r²SCAN+rVV10 gives TeSe3 (P3121) a shear modulus of 13 GPa and a Young's modulus of 32 GPa.

DFT (r2SCAN) gives Hf8Cd2Al2N5 (R3m) a shear modulus of 101 GPa and a Young's modulus of 251 GPa.

DFT (r2SCAN) predicts that Pd6B (Pmn2_1) has a shear modulus of 50 GPa and a Young's modulus of 137 GPa.

r²SCAN+rVV10 gives Ca3Mg2As2Te2 (R-3m) a shear modulus of 34 GPa and a Young's modulus of 83 GPa.

DFT (PBEsol) gives Y5Ge4Te (Pmmn) a shear modulus of 51 GPa and a Young's modulus of 126 GPa.

r²SCAN+rVV10 predicts that InBi (P4/nmm) has a shear modulus of 17 GPa and a Young's modulus of 44 GPa.

DFT (r2SCAN) gives Ga10As13I3 (Pm-3) a shear modulus of 37 GPa and a Young's modulus of 92 GPa.

r²SCAN+rVV10 predicts that Bi3SbS6 (Pm) has a shear modulus of 11.8 GPa and a Young's modulus of 31.8 GPa.

r²SCAN+rVV10 gives CdIn4As4Te (C2/m) a shear modulus of 23 GPa and a Young's modulus of 59 GPa.

DFT (r2SCAN) predicts that Ag6GaGe (P-6m2) has a shear modulus of 21 GPa and a Young's modulus of 59 GPa.

DFT (r2SCAN) gives AlVO4 (P3121) a shear modulus of 17 GPa and a Young's modulus of 36 GPa.

DFT (r2SCAN) gives TmZrGa4 (I-4m2) a shear modulus of 61 GPa and a Young's modulus of 148 GPa.

DFT (r2SCAN) gives Rb2O2 (Immm) a shear modulus of 11 GPa and a Young's modulus of 29 GPa.

DFT (r2SCAN) gives Mg7Ge9O24 (R3) a shear modulus of 88 GPa and a Young's modulus of 228 GPa.

DFT (r2SCAN) predicts that Ca3Y2GeS4 (C2/m) has a shear modulus of 48 GPa and a Young's modulus of 116 GPa.

r²SCAN+U predicts that K3NaNi4Si4O14 (P312) has a shear modulus of 73 GPa and a Young's modulus of 187 GPa.

DFT (PBEsol) gives WNi12Ge3 (Im-3m) a shear modulus of 95 GPa and a Young's modulus of 250 GPa.

r²SCAN+rVV10 predicts that Mg3Zn12AlOF31 (P1) has a shear modulus of 39 GPa and a Young's modulus of 106 GPa.

r²SCAN+rVV10 gives VSb2I2 (R-3m) a shear modulus of 14 GPa and a Young's modulus of 35 GPa.

DFT (r2SCAN) predicts that NaSr4YAlCm(BO3)6 (P1) has a shear modulus of 47 GPa and a Young's modulus of 121 GPa.

DFT (r2SCAN) gives La3Pd4Se (P4/mmm) a shear modulus of 35 GPa and a Young's modulus of 92 GPa.

DFT (r2SCAN) gives AlRhF6 (R-3) a shear modulus of 51 GPa and a Young's modulus of 116 GPa.

DFT (r2SCAN) gives La17GdO24Cl6 (P1) a shear modulus of 25 GPa and a Young's modulus of 65 GPa.

r²SCAN+U predicts that Sr3MnTi4O12 (P4_2/nmc) has a shear modulus of 113 GPa and a Young's modulus of 283 GPa.

DFT (PBEsol) gives CaRhGe3 (Pm-3n) a shear modulus of 41 GPa and a Young's modulus of 109 GPa.

DFT (r2SCAN) gives Cu2TiO3 (C2/m) a shear modulus of 16 GPa and a Young's modulus of 47 GPa.

r²SCAN+rVV10 predicts that NaDyTe2 (R-3m) has a shear modulus of 23 GPa and a Young's modulus of 56 GPa.

DFT (r2SCAN) gives Ni3Ga2Al (P6/mmm) a shear modulus of 84 GPa and a Young's modulus of 211 GPa.

r²SCAN+U gives Ca2Cu6Pt7AuO24 (P-1) a shear modulus of 80 GPa and a Young's modulus of 212 GPa.

DFT (r2SCAN) gives TiTa6V12WS38 (P1) a shear modulus of 29 GPa and a Young's modulus of 69 GPa.

DFT (r2SCAN) gives Zr8Ti15GeO47 (P1) a shear modulus of 86 GPa and a Young's modulus of 224 GPa.

r²SCAN+rVV10 gives BaAgC8 (P6mm) a shear modulus of 59 GPa and a Young's modulus of 143 GPa.